First-principles data

SnPbMgS3(11-20) surface (space group P3m1), 5.9 Å thick by LDA => ionization potential (IP) 4.58 eV
ZnLaAsN (space group P63mc), neutral N on the As site (NAs), supercell size: 32 atoms by r2SCAN => average nearest-neighbor outward relaxation at the defect site -0.548 Å, maximum host-atom displacement Δr_max 0.557 Å
Ni2PtCo3(11-20) surface (space group P3m1), 3.8 Å thick by HSE06 (remark: doubtful: it includes the strain energy of another functional's geometry) => surface energy γ 1.67 J m⁻²
Nb2ZrHf2S10 (space group P3m1), vanadium-for-Nb substitution (site 1 of 2), 1 out of 6 by rVV10 => substitution energy 0.53 eV
Sc6Sn2O (space group P-3m1) by r2SCAN => near-Fermi-level density of states (DOS, window half-width ≈ 0.2 eV) 1.166 states/eV per atom
Pt2BaAs2 (space group I4/mmm), neutral Ba vacancy defect (VBa), supercell size: 25 atoms by r2SCAN => average nearest-neighbor outward relaxation at the defect site -0.072 Å, maximum host-atom displacement Δr_max 0.377 Å
Y3Sc2 (space group R-3m), neutral Y vacancy (next to 3 Sc and 9 Y), 35-atom cell by r2SCAN => near-Fermi-level density of states (DOS, window half-width ≈ 0.4 eV) 1.655 states/eV per atom
Al2Pd (space group Fm-3m), Pb-for-Al substitution (PbAl), 12.5% Pb doping by r2SCAN-L (remark: doubtful) => near-Fermi-level density of states (DOS, window half-width ≈ 0.4 eV) 0.393 states/eV per atom
BiScSe3(010) surface (space group P21/m), 7.9 Å thick by LDA => EA 4.40 eV
AlCuAuMn (space group F-43m), neutral Al vacancy defect (VAl), supercell size: 32 atoms by r2SCAN => near-Fermi-level density of states (DOS, window half-width ≈ 0.4 eV) 0.344 states/eV per atom, spin polarization ratio near the Fermi energy -22.04 %, total spin moment per cell 32.43 Bohr magnetons, largest atomic spin magnetic moment 4.091 Bohr magnetons
AgBS2, thin (100)-oriented layer, thickness: approx. 13 Å, indexing: ordered cell, substitution: Se for outermost S by HISS => ionization potential (IP) 6.57 eV
lanthanum tantalate (space group Cmc21), Te-for-Ta substitution (TeTa), 25% Te doping by optB88-vdW => total spin moment per cell 0.994 Bohr magnetons, largest atomic spin magnetic moment 0.209 Bohr magnetons
AuPd3YB (space group P-31m) by r2SCAN => near-Fermi-level density of states (DOS, window half-width ≈ 0.4 eV) 0.369 states/eV per atom
USeO5 (space group P21/m) by rVV10 (remark: doubtful) => electron effective mass m* 6.71 mₑ
B2 thorium monoselenide(110) surface, 15.3 Å thick by TASK => work function Φ 0.88 eV
CaPd2Sn (space group P63/mmc), Zn substituting for Sn, 1 in 8 by HSE06 => substitution energy 0.63 eV
Cu2YO4 (space group C2/c), Ag-for-Cu substitution (AgCu), 1 out of 8 by HSE06 => near-Fermi-level density of states (DOS, window half-width ≈ 0.4 eV) 0.000 states/eV per atom, total spin moment per cell 4 Bohr magnetons, largest atomic spin magnetic moment 0.711 Bohr magnetons
Ca3Sr2Ba(110) surface (space group P4/mmm), 13.0 Å thick by r2SCAN+SOC => calculated band gap 0.00 eV
Pd2Sc5As (space group Fmmm), neutral Pd on the Sc site (PdSc) (11-fold site), supercell size: 32 atoms by r2SCAN => near-Fermi-level density of states (DOS, window half-width ≈ 0.4 eV) 0.807 states/eV per atom
PdCoRh2Sc4(10-10) surface (space group R-3m), 5.2 Å thick by HISS => work function Φ 3.43 eV
Zr3S2Te4 (space group P3m1) by rev-vdW-DF2 (remark: doubtful) => near-Fermi-level density of states (DOS, window half-width ≈ 0.4 eV) 0.301 states/eV per atom
ZrMgSe2(11-20) surface (space group P63/mmc), 9.3 Å thick by r2SCAN+D3(BJ)+SOC (remark: doubtful: it includes the strain energy of another functional's geometry) => surface energy γ 1.35 J m⁻²
Ga8CuMg2 (space group Cmmm), Cd-for-Ga substitution (CdGa) (site 1 of 3), 1 out of 24 by N12 (remark: doubtful: it includes the strain energy of another functional's geometry) => substitution energy 0.28 eV
ordered Ta0.5Nb0.5NiAl2(010) surface (space group Cm), 7.5 Å thick by r2SCAN+rVV10 => work function Φ 4.28 eV